Computed values

InGa4AsSb4 (R3m), (11-20) surface, 6.5 Å film
functional: LDA
electron affinity χ: 4.64 eV

4H-gallium selenide, atomically thin sheet, 2 layers
functional: r2SCAN+D3(BJ)
electron affinity χ: 3.66 eV
expt.: GaSe (phase not stated): electron affinity 3.35 eV

hexagonal tungsten dinitride (P6<sub>4</sub>22), (10-11) facet, 15.8 Å film
functional: r2SCAN
electron affinity χ: 4.95 eV

monoclinic Y<sub>2</sub>OS<sub>2</sub> (P2<sub>1</sub>/c), (001) facet, 6.7 Å film
functional: r2SCAN+rVV10
electron affinity χ: 3.39 eV

tetragonal MgCd<sub>4</sub>O<sub>5</sub> (I-4), (100) facet, 11.8 Å film
functional: PBEsol
electron affinity χ: 5.59 eV

monoclinic In<sub>2</sub>AlBSb<sub>4</sub> (Cm), (010) facet, 10.7 Å film
functional: PBEsol
electron affinity χ: 4.29 eV

monoclinic Li<sub>2</sub>NbO<sub>3</sub> (C2/m), (010) facet, 4.4 Å film
functional: BEEF-vdW
electron affinity χ: 2.72 eV

cubic cesium hexachlororuthenate(IV) (Fm-3m), (110) facet, 14.3 Å film
functional: r2SCAN
electron affinity χ: 5.77 eV

orthorhombic Cd<sub>3</sub>HgO<sub>4</sub> (Pmn2<sub>1</sub>), (010) facet, 12.7 Å film
functional: GAM
electron affinity χ: 5.42 eV

SnGeTe2 (Fdd2), (100) surface, 15.1 Å film
functional: LDA
electron affinity χ: 4.49 eV

BaAgAsTe3 (P21/m), (110) surface plane, 7.8 Å film
functional: PBEsol
electron affinity χ: 3.37 eV

sodium antimony disulfide, thin film exposing the (001) face, about 11 Å thick, with Li for the outermost Na
functional: optB86b-vdW
electron affinity χ: 4.56 eV

monoclinic Ga<sub>2</sub>Si<sub>2</sub>O<sub>7</sub> (P2<sub>1</sub>/c), (010) facet, 14.1 Å film
functional: BEEF-vdW
electron affinity χ: 5.19 eV

SrCaSn, thin film exposing the (110) face, about 11 Å thick
functional: HSE06
electron affinity χ: 2.60 eV

orthorhombic Si<sub>2</sub>CSn (Fmm2), (100) facet, 12.8 Å film
functional: r2SCAN+SOC
electron affinity χ: 4.11 eV

rhombohedral SnGeSeTe (R3m), (11-20) facet, 4.2 Å film
functional: HSE06@PBE
electron affinity χ: 3.69 eV

rhombohedral zinc hexafluorostannate (R-3), (10-10) facet, 7.6 Å film
functional: r2SCAN
electron affinity χ: 5.84 eV

monoclinic CaBiO<sub>3</sub> (P2<sub>1</sub>/c), (010) facet, 9.0 Å film
functional: PBEsol
electron affinity χ: 4.67 eV

orthorhombic hafnium germanate (Cmmm), (010) facet, 13.3 Å film
functional: LAK
electron affinity χ: 5.54 eV

orthorhombic Cd<sub>3</sub>Hg<sub>2</sub>S<sub>4</sub>Te (Imm2), (010) facet, 8.5 Å film
functional: HISS
electron affinity χ: 4.11 eV

trigonal Mg<sub>2</sub>Cd<sub>2</sub>S<sub>3</sub>Te (P3m1), (11-20) facet, 10.5 Å film
functional: r2SCAN
electron affinity χ: 3.58 eV

Rb2CdZn2O4 (C2/m), (110) surface, 9.8 Å film
functional: r2SCAN+D4
electron affinity χ: 2.06 eV

monoclinic Cu<sub>2</sub>HgSiSSe<sub>3</sub> (Cm), (010) facet, 8.0 Å film
functional: HISS
electron affinity χ: 4.30 eV

W<sub>5</sub>S<sub>7</sub>Se<sub>3</sub>, atomically thin sheet
functional: PBEsol
remark: doubtful
electron affinity χ: 3.58 eV

orthorhombic Ga<sub>5</sub>P<sub>3</sub>As<sub>2</sub> (Imm2), (100) facet, 7.8 Å film
functional: HSE06
electron affinity χ: 3.82 eV

CuSe2Cl (P21/c), sheet, 2 layers
functional: HSE06+D3(BJ)
electron affinity χ: 4.78 eV

tetragonal SrLa<sub>2</sub>S<sub>2</sub>F<sub>4</sub> (I4/mmm), (100) facet, 4.0 Å film
functional: HISS
electron affinity χ: 1.74 eV

monoclinic Sn<sub>2</sub>Te<sub>5</sub> (C2/m), (100) facet, 5.8 Å film
functional: r2SCAN
electron affinity χ: 3.63 eV

monoclinic Y<sub>2</sub>Cu<sub>2</sub>O<sub>5</sub> (C2/m), (010) facet, 3.9 Å film
functional: HSE06
remark: doubtful: this k-mesh is coarse for a metal
electron affinity χ: 4.46 eV

Ga2NP (Pmc21), (110) surface, 12.1 Å film
functional: r2SCAN+D3(BJ)-ATM
electron affinity χ: 3.96 eV

triclinic potassium tribromide (P-1), (001) facet, 7.0 Å film
functional: HSE06
electron affinity χ: 3.60 eV

rhombohedral Cs<sub>2</sub>K<sub>2</sub>HgSb<sub>2</sub> (R-3m), (11-20) facet, 9.1 Å film
functional: LDA
electron affinity χ: 1.95 eV